First-principles data

## ordered NaCl0.6I0.4 in C2/m, no. 12, (100)-oriented surface, film 18.4 angstroms in thickness
GGA-PBEsol results
remark: doubtful: it includes the strain energy of another functional's geometry
surface formation energy: 0.27 J/m2

## α-KHF2 in I4/mcm, (100) surface, 8.4 Å film
r²SCAN results
surface formation energy: 0.30 J/m2

## VNbO4 in I-4m2, (100) surface, 5.8 Å film
GGA-PBEsol results
surface formation energy: 0.81 J/m2

## LaNiSi in I41md, no. 109, (110)-oriented surface, film 5.8 angstroms in thickness
LDA results
surface formation energy: 1.40 J/m2

## TiMoSi2 in Pmn21, (100) surface, 4.0 Å film
GGA-PBEsol results
remark: doubtful: it includes the strain energy of another functional's geometry
surface formation energy: 2.17 J/m2

## Ba2TiNbS6 in P-3m1, no. 164, (10-10)-oriented surface, film 17.5 angstroms in thickness
GGA-PBE results
remark: doubtful: it includes the strain energy of another functional's geometry
surface formation energy: 0.21 J/m2

## Zn5S2Se2Te in R3m, (11-20) surface, 8.1 Å film
MACE-MPA-0 (machine-learned potential) results
surface formation energy: 0.24 J/m2

## PtNiAl3 in P3m1, no. 156, (11-20)-oriented surface, film 6.2 angstroms in thickness
GGA-PBEsol results
remark: doubtful: it includes the strain energy of another functional's geometry
surface formation energy: 1.83 J/m2

## ordered Cs0.5Na0.5Au in P4/mmm, no. 123, (110)-oriented surface, film 11.1 angstroms in thickness
revPBE results
remark: doubtful: it includes the strain energy of another functional's geometry
surface formation energy: 0.06 J/m2

## AlNbN2 in R-3m, no. 166, (11-20)-oriented surface, film 4.3 angstroms in thickness
LDA results
remark: doubtful: it includes the strain energy of another functional's geometry
surface formation energy: 3.19 J/m2

## wurtzite MgO in P63mc, (10-10) surface, 14.3 Å film
LDA results
remark: doubtful: it includes the strain energy of another functional's geometry
surface formation energy: 1.49 J/m2
experimental value: MgO (Fm-3m): mean surface energy = 1 J/m² (298 K)

## InBP2 in P3m1, no. 156, (11-20)-oriented surface, film 7.3 angstroms in thickness
GGA-PBEsol results
remark: doubtful: it includes the strain energy of another functional's geometry
surface formation energy: 0.18 J/m2

## CdH2 in Fm-3m, no. 225, (111)-oriented surface, film 14.6 angstroms in thickness
r²SCAN+D3(BJ)-ATM results
remark: doubtful: the cells may differ in a second way, such as a distortion that only some of them made, so their differences needn't come from the stated change
surface formation energy: 0.07 J/m2

## ordered Hf0.5Ti0.5O2 in C2/m, no. 12, (100)-oriented surface, film 18.3 angstroms in thickness
GGA-PBE results
surface formation energy: 1.43 J/m2

## IrPtSi2 in P21/m, no. 11, (010)-oriented surface, film 5.3 angstroms in thickness
MACE-MPA-0 (machine-learned potential) results
surface formation energy: 1.78 J/m2

## RuIrO4 in P-421m, (100) surface, 6.7 Å film
r²SCAN results
surface formation energy: 2.13 J/m2